r2SCAN meta-GGA gives SnRuCoSc [F-43m, cubic] a scandium 3d density of states at the Fermi energy per eV per scandium atom of 0.094, a cobalt 3d density of states at the Fermi energy per eV per cobalt atom of 0.25, a ruthenium 4d density of states at the Fermi energy per eV per ruthenium atom of 0.25, a tin 5s density of states at the Fermi energy per eV per tin atom of 0.004 and a tin 5p density of states at the Fermi energy per eV per tin atom of 0.084.

r2SCAN meta-GGA predicts that VGaO4 [I-4, tetragonal] has a DOS effective mass md* of the conduction band of 2.2 m_0, an effective density of states in the conduction band at room temperature of 7.9e+19 per cm³, a CB1–CB2 separation of 0.38 eV, a mh* of 9.2 m_0, an effective hole mass for density of states calculations of 18 m_0 and a Nv at room temperature of 2e+21 per cm³.

r2SCAN meta-GGA predicts that Ir2YCaGe4 [Immm, orthorhombic] has a DOS at EF with SOC of 0.31 per eV per atom.

r2SCAN meta-GGA predicts that Rb3EuP2O8 [P-3m1, trigonal] has a net magnetic moment μ of 0.43 Bohr magnetons per atom.

r2SCAN meta-GGA gives Hf2WIn [P4/mmm] a shear modulus of 67.7 GPa, a Young's modulus (Y) of 175 GPa, a Poisson ratio of 0.29, a ρ_calc of 13.6 g/cc, a bulk modulus (K) of 138 GPa and a universal anisotropy index A^U of 0.44.

r²SCAN+U+rVV10 shifted to the HSE06 gap predicts that Sr2PbMnBr8 [P2/m] has a zero-frequency electronic refractive index of 1.91, an electronic dielectric constant of 3.63, a refractive index at a wavelength of 589 nm of 1.96, an optical anisotropy Δn in the long-wavelength limit of 0.078, a birefringence (λ = 589 nm) of 0.091 and an Abbe number (νd) of 22.

r2SCAN meta-GGA predicts that AuPd2Ba [R-3m, rhombohedral] has an absorption cross section per unit volume of a small sphere in water from 400 to 700 nm of 15 μm²/μm³ and an absorption cross section per unit volume of a small sphere in water from 700 to 1350 nm of 3.7 μm²/μm³.

r2SCAN meta-GGA gives Ag5La [F-43m, cubic] a shear modulus of 23.0 GPa, a Young's modulus (Y) of 63.3 GPa, a Poisson ratio of 0.38, a ρ_calc of 9.17 g/cc, a bulk modulus (K) of 86.0 GPa and a universal anisotropy index A^U of 0.00.